First-principles data

When interstitial N at the metastable form of the coincidence interface of C54 TiSi2(001) with N-terminated TiN(111) (one solute atom per 1.38 nm², matched at 7:19 surface cells, rotated by 4.2°, TiN strained by -3.1% and -3.6%, with a the shortest axis and c the longest) is calculated with DFT-r2SCAN (remark: not checked against measurements; an idealized interface, with no sites tried inside the TiN; the clean interface may be only metastable; the fracture surfaces are metastable; the host has moments that may be an artifact; the conductor would break within itself first), the energy to move a solute from an interstitial site in bulk TiSi2 to the TiN fracture surface (negative if bound) is -0.40 eV.